Calculated properties

Compound	System	Method	Remark	Result
2H-tungsten disulphide	interstitial As atom (As<sub>i</sub>)	DD-RSH-CAM	-	distance from the As atom to its nearest neighbour, S (charge +2) 2.46 Å; distance from the As atom to its nearest neighbour, S (charge -1) 2.05 Å
bare Pt(111)	pyridine adsorbed, 1.07 nm² cell, gas at 10 Pa	transition-state theory on r²SCAN+rVV10	its electronic state is in doubt	log10 of the equilibrium fractional coverage by the intact molecule, ignoring reactions (250 °C) 0.0
OC(O)CFO(ads) → OC(O)CO(ads) + F(ads) on the Cu(111) surface	-	optB88-vdW//rev-vdW-DF2	not checked against measurements	reaction energy (each species adsorbed separately) 0.51 eV
clean silicon (001) surface with a 2×1 reconstruction	reaction PH3(g) → PH2* + H* (dissociative adsorption; PH2 goes to the Si atom and H to the Ga atom) at the two atoms of one dimer (bare Si and bare Ga), A = 2.36 nm² per surface cell	r²SCAN+rVV10	this method missed its lab check on barriers	transition-state energy (relative to the separated reactants) -0.02 eV; reverse barrier 1.41 eV